SrTh5Sb3 (I4/mmm, No. 139) / r2SCAN+rVV10 / volume: 31.2 Å³ per atom
Ba2ZnO2Te (P4/mbm, No. 127) / r2SCAN / net moment: 0.00 μB per atom
Sr2Bi2O5 (Pnma, No. 62) / r2SCAN / calculated band gap: 2.67 eV
FeB2 (Cmcm) / r2SCAN / energy of formation: -0.08 eV per atom
Mg2MoO4 (P4122) / r2SCAN+U / density: 4.39 g/cm³ / energy above competing phases: 30 meV/atom
Pt7IrO15F (P32), (0001) surface / r2SCAN / surface energy: 1.38 J/m²
Ti6AlGeN2 (R32), no spin / r2SCAN / volume: 13.7 Å³ per atom
LiGaGeSe4 (I-4, No. 82) / HSE06 / calculated least direct gap: 2.93 eV / calculated band gap with spin-orbit coupling: 2.72 eV
Ag2GeO3 (P2_12_12_1, No. 19), neutral O vacancy defect (VO) / r2SCAN / change of the net moment by a vacancy: 0.00 μB
BaY2Pd3 (Cmcm, No. 63) / r2SCAN / energy of formation: -0.73 eV per atom
V2W8Mo2O35 (P-1) / r2SCAN+rVV10 / net moment: 0.00 μB per atom
LuTe2 (C2/m, No. 12) / the study of doping limits (r2SCAN, against HSE06's band edges) / p-type doping limit above the valence-band top: -0.37 eV
Pb4Al2O7 (P-3, No. 147) / vdW-DF-cx / density: 7.36 g/cm³ / energy above competing phases: 73 meV/atom
ScRe3N6 (11-25) (P6_322, No. 182) / r2SCAN (remark: may be polar) / surface energy: 2.11 J/m²
TlAgZn2Se4 (I-42m) / r2SCAN / bulk modulus: 55 GPa
Cu2PdPtO4 (Pnnm, No. 58) / r2SCAN / largest atomic moment: 0.58 μB / magnetisation: 0.00 T / lead of parallel spins over the best other order: -41 meV per magnetic atom
In31NbSe32 (R3m, No. 160) / r2SCAN+rVV10 / energy of formation: -0.62 eV per atom
Cs2In2Sb2As (P2_1/c, No. 14) / r2SCAN+rVV10 / energy of formation: -0.56 eV per atom
LiBaSb (10-12) (P6_3/mmc, No. 194) / r2SCAN+rVV10 / surface energy: 0.68 J/m²
MgPdAl (Pnma) / r2SCAN / shear modulus: 32 GPa / Young's modulus: 86 GPa
Ni6VO8 (Fm-3m, No. 225) / r2SCAN+U / net moment: 0.07 μB per atom
Na2CoCuAl4Si2 (001) (I4/mmm, No. 139) / r2SCAN / work function: 2.58 eV
KGe3P3 (C2/m) / HSE06 / calculated band gap: 0.97 eV
Y2MgBe2Si2O10 (P2_1, No. 4) / r2SCAN / net moment: 0.00 μB per atom